crystal, space group, case, functional, result
VCu, P4/mmm, on the lattice of VNi, LDA (VWN), density of states within about 0.2 eV of the Fermi level 1.100 states/eV per atom; mean Fermi velocity 3.928 10⁵ m/s
Y2HfTaZn12, P-6m2, -, MACE-MPA-0 (machine-learned potential), bulk modulus 81 GPa
Nb2Fe3Sn2, R3m, -, AM05, volume 15.3 Å³ per atom
GaBAs2, Pmc21, -, DFT-PBEsol, volume 17.8 Å³ per atom